Calculated properties

HSE run on monoclinic K₂CdCl₄ (space group C2/m, #12) finished: shortest interatomic distance d_min = 2.544 Å
r²SCAN run on Sc2Al3Ge2 (space group C2/m) finished: shortest interatomic distance d_min = 2.478 Å
HSE run on monoclinic MgHg₂Te₃ (space group Cc, #9) finished: shortest interatomic distance d_min = 2.797 Å
r²SCAN run on ZrTa8Nb2 (space group C2/m) finished: shortest interatomic distance d_min = 2.806 Å
r²SCAN run on monoclinic TaMo (space group C2/m, #12) finished: shortest interatomic distance d_min = 2.741 Å
r²SCAN run on monoclinic Au₃InGaSb (space group P2₁/m, #11) finished: shortest interatomic distance d_min = 2.625 Å
r²SCAN run on monoclinic Ba₄AuAg₂ (space group C2/m, #12) finished: shortest interatomic distance d_min = 2.920 Å
r²SCAN run on monoclinic Y₈RuCu₂ (space group C2/m, #12) finished: shortest interatomic distance d_min = 2.732 Å